Q: What does AK13 give for ZnCdSe2 in Cm (at 1 GPa)?
A: The mean electronic relative permittivity is 5.571 and the long-wavelength refractive index (mean over directions) is 2.360.

Q: What does GGA-PBEsol give for Al3GaTiO8 in Cm, no. 8?
A: The mean electronic relative permittivity is 3.941 and the long-wavelength refractive index (mean over directions) is 1.985.

Q: What does GGA-PBEsol give for Rb4Pd2Se3S in Cm, no. 8 (remark: doubtful)?
A: The mean electronic relative permittivity is 6.287 and the long-wavelength refractive index (mean over directions) is 2.507.

Q: What does GGA-PBEsol give for MgZn3Te4 in P-43m (-3% biaxial strain in the (110) plane) (remark: doubtful)?
A: The mean electronic relative permittivity is 8.136 and the long-wavelength refractive index (mean over directions) is 2.852.